Co4Pt3Ni [Immm] | EAM (force field) | polycrystalline shear modulus in the Voigt-Reuss-Hill approximation 57.42 GPa | modulus of elasticity (Hill average) 157.8 GPa | Poisson's ratio (Voigt–Reuss–Hill average) 0.374 | aggregate compressional wave velocity V_P 4.389 km s⁻¹ | transverse sound velocity v_t of the polycrystalline aggregate 1.967 km s⁻¹ | Debye temperature Θ_D from the average sound velocity 286.2 K
PdTa2O6 [P42/mnm] | PET-OMat-S (machine-learned potential) | polycrystalline shear modulus in the Voigt-Reuss-Hill approximation 70.37 GPa | modulus of elasticity (Hill average) 187.7 GPa | elastic stiffness coefficient c11 243.6 GPa | elastic stiffness coefficient c12 162.6 GPa | elastic stiffness coefficient c13 143.3 GPa | elastic stiffness coefficient c33 316.1 GPa
Nb4TaC5 [I4/m] | PET-OMat-S (machine-learned potential) | polycrystalline shear modulus in the Voigt-Reuss-Hill approximation 159.1 GPa | modulus of elasticity (Hill average) 403.6 GPa | elastic stiffness coefficient c11 558.4 GPa | elastic stiffness coefficient c12 175.3 GPa | elastic stiffness coefficient c13 136.8 GPa | elastic stiffness coefficient c33 602.0 GPa
Ag7Au [C2/m] | SevenNet-0 (machine-learned potential) | polycrystalline shear modulus in the Voigt-Reuss-Hill approximation 14.70 GPa | modulus of elasticity (Hill average) 41.96 GPa | Poisson's ratio (Voigt–Reuss–Hill average) 0.427 | aggregate compressional wave velocity V_P 3.244 km s⁻¹ | transverse sound velocity v_t of the polycrystalline aggregate 1.160 km s⁻¹ | Debye temperature Θ_D from the average sound velocity 149.5 K
MnCoNi4 [Pmmm] | MEAM (force field) | polycrystalline shear modulus in the Voigt-Reuss-Hill approximation 78.48 GPa | modulus of elasticity (Hill average) 206.8 GPa | Poisson's ratio (Voigt–Reuss–Hill average) 0.318 | aggregate compressional wave velocity V_P 5.843 km s⁻¹ | transverse sound velocity v_t of the polycrystalline aggregate 3.021 km s⁻¹ | Debye temperature Θ_D from the average sound velocity 449.8 K
Al2GeSe [I-42d], P = 4 GPa | DFT-r2SCAN | polycrystalline shear modulus in the Voigt-Reuss-Hill approximation 36.82 GPa | modulus of elasticity (Hill average) 95.76 GPa | elastic stiffness coefficient c11 109.2 GPa | elastic stiffness coefficient c12 67.03 GPa | elastic stiffness coefficient c13 62.70 GPa
Sn2PbCdSe4 [Cmmm] | DFT-PBEsol | polycrystalline shear modulus in the Voigt-Reuss-Hill approximation 24.40 GPa | modulus of elasticity (Hill average) 64.29 GPa | Poisson's ratio (Voigt–Reuss–Hill average) 0.317 | aggregate compressional wave velocity V_P 3.594 km s⁻¹ | transverse sound velocity v_t of the polycrystalline aggregate 1.859 km s⁻¹ | Debye temperature Θ_D from the average sound velocity 210.1 K
aluminium arsenate [C2221] | SevenNet-l3i5+D3(BJ) (machine-learned potential) | polycrystalline shear modulus in the Voigt-Reuss-Hill approximation 22.27 GPa | modulus of elasticity (Hill average) 45.88 GPa | Poisson's ratio (Voigt–Reuss–Hill average) 0.030 | aggregate compressional wave velocity V_P 3.832 km s⁻¹ | transverse sound velocity v_t of the polycrystalline aggregate 2.667 km s⁻¹ | Debye temperature Θ_D from the average sound velocity 352.5 K
GaAlAsSb [P3m1] | PET-OMAD-S (machine-learned potential) | polycrystalline shear modulus in the Voigt-Reuss-Hill approximation 28.79 GPa | modulus of elasticity (Hill average) 73.39 GPa | elastic stiffness coefficient c11 91.75 GPa | elastic stiffness coefficient c12 37.00 GPa | elastic stiffness coefficient c13 28.51 GPa | elastic stiffness coefficient c33 118.5 GPa
palladium monosilicide [Pm-3m], P = 3 GPa | DFT-PBEsol | polycrystalline shear modulus in the Voigt-Reuss-Hill approximation 32.53 GPa | modulus of elasticity (Hill average) 92.26 GPa | Poisson's ratio (Voigt–Reuss–Hill average) 0.418 | aggregate compressional wave velocity V_P 5.315 km s⁻¹ | transverse sound velocity v_t of the polycrystalline aggregate 1.993 km s⁻¹ | Debye temperature Θ_D from the average sound velocity 281.9 K
K5AgO2Te [P4/mmm] | PET-MAD-S 1.6 (machine-learned potential) | polycrystalline shear modulus in the Voigt-Reuss-Hill approximation 9.93 GPa | modulus of elasticity (Hill average) 26.23 GPa | elastic stiffness coefficient c11 44.22 GPa | elastic stiffness coefficient c12 10.27 GPa | elastic stiffness coefficient c13 14.82 GPa | elastic stiffness coefficient c33 53.13 GPa
ZrPt6Cu [P4/mmm] | PET-MAD-S 1.6 (machine-learned potential) | polycrystalline shear modulus in the Voigt-Reuss-Hill approximation 75.22 GPa | modulus of elasticity (Hill average) 199.0 GPa | elastic stiffness coefficient c11 264.4 GPa | elastic stiffness coefficient c12 137.4 GPa | elastic stiffness coefficient c13 153.5 GPa | elastic stiffness coefficient c33 270.1 GPa
Ag5Au3 [P4/mmm] | EAM (force field) | polycrystalline shear modulus in the Voigt-Reuss-Hill approximation 29.97 GPa | modulus of elasticity (Hill average) 82.81 GPa | elastic stiffness coefficient c11 169.4 GPa | elastic stiffness coefficient c12 76.56 GPa | elastic stiffness coefficient c13 105.4 GPa | elastic stiffness coefficient c33 134.7 GPa
Co2ZnGa [I4/mmm] | PET-OMat-S (machine-learned potential) | polycrystalline shear modulus in the Voigt-Reuss-Hill approximation 43.28 GPa | modulus of elasticity (Hill average) 117.3 GPa | maximum zone-centre vibrational frequency of the computational cell 249.7 cm-1 | Poisson's ratio (Voigt–Reuss–Hill average) 0.355
LaSr3Pd [I4mm] | DFT-HSE06 | polycrystalline shear modulus in the Voigt-Reuss-Hill approximation 10.65 GPa | modulus of elasticity (Hill average) 26.53 GPa | elastic stiffness coefficient c11 34.44 GPa | elastic stiffness coefficient c12 12.29 GPa | elastic stiffness coefficient c13 9.83 GPa | elastic stiffness coefficient c33 25.51 GPa
indium(III) sulfide [P21/m] | DFT-PBEsol | polycrystalline shear modulus in the Voigt-Reuss-Hill approximation 15.37 GPa | modulus of elasticity (Hill average) 40.62 GPa | Poisson's ratio (Voigt–Reuss–Hill average) 0.322 | aggregate compressional wave velocity V_P 3.525 km s⁻¹ | transverse sound velocity v_t of the polycrystalline aggregate 1.808 km s⁻¹